Cu2CrSe4, sheet by LDA → electron affinity 5.0 eV
Cd4ZnTe5 (No. 82), (100) facet, 20.2 Å film by r2SCAN → electron affinity 4.2 eV